Computed values

## Mg diffusion along the coincidence-site-lattice interface between Cu(111) and Ta-terminated WC-structured TaN(0001), 4:3 supercell match, relative rotation 30°, with the strain (-0.6% and -0.6%) applied to TaN
r2SCAN results
remark: this method missed its lab check; an idealized interface
energy difference between substitutional Mg and the most stable state of Mg there: 0.00 eV
E(Mg_Cu + V_Cu pair) − E(most stable Mg state there): 0.29 eV